rev-vdW-DF2 predicts that Si in place of one Ti atom 2.8 Å below the Si/Ti-terminated C54-TiSi2(131) surface (axes a < b < c, Si relaxes off the site) (remark: metastable, as a structure with a displaced host atom lies lower) has a Si height above the topmost atoms of the clean surface of -1.67 Å, an off-site displacement of Si of 1.35 Å, a d_Si–Si (Si atom to closest Si) of 2.41 Å, a nearest-neighbor Si–Ti distance of 2.44 Å, an atoms-in-molecules (AIM) charge of silicon of -0.27 e and a largest shift in a host atom's position of 1.01 Å.
rev-vdW-DF2 gives the Ru(101̄0) slab with a single Si-for-Ru substitution at 3.0 Å depth a Si height above the topmost atoms of the clean surface of -3.05 Å, an off-site displacement of Si of 0.05 Å, a nearest-neighbor Si–Ru distance of 2.64 Å, an atoms-in-molecules (AIM) charge of silicon of 0.45 e and a largest shift in a host atom's position of 0.04 Å.
rev-vdW-DF2 predicts that Si in place of one Ir atom 2.2 Å below the stepped Ir(211) surface has a Si height above the topmost atoms of the clean surface of -2.28 Å, an off-site displacement of Si of 0.06 Å, a nearest-neighbor Si–Ir distance of 2.52 Å, an atoms-in-molecules (AIM) charge of silicon of 1.10 e and a largest shift in a host atom's position of 0.14 Å.
rev-vdW-DF2 gives interstitial silicon just below the rhodium (111) surface (1.8 Si atoms/nm², most stable site 2.15 to 4.3 Å deep) (remark: metastable, as a structure with a displaced host atom lies lower) a Si height above the topmost atoms of the clean surface of -3.11 Å, a nearest-neighbor Si–Rh distance of 2.20 Å and an atoms-in-molecules (AIM) charge of silicon of 1.78 e.